[r2SCAN+rVV10] sphalerite ZnTe: specific heat (300 K) = 0.251 J/g·K
[r2SCAN+rVV10] NH4In(C2O4)2·2H2O (P6_222): vibrational Helmholtz free energy at 50 K = 180 meV per atom, vibrational Helmholtz free energy at 100 K = 178 meV per atom, vibrational Helmholtz free energy at 200 K = 171 meV per atom, vibrational Helmholtz free energy at 298 K = 158 meV per atom, vibrational Helmholtz free energy at 600 K = 96 meV per atom, vibrational Helmholtz free energy at 1000 K = -29 meV per atom
[r2SCAN meta-GGA] Mo5B2P (I4/mcm): maximum phonon energy = 75 meV
[r2SCAN+rVV10] BaYCuTe3 (Cmcm), temperature: 300 K: cubic-to-harmonic force ratio in percent at classical thermal displacements = 21, percent of heat-carrying phonon scattering due to four-phonon processes = 13, 100 × κ_C/(κ_P + κ_C) = 9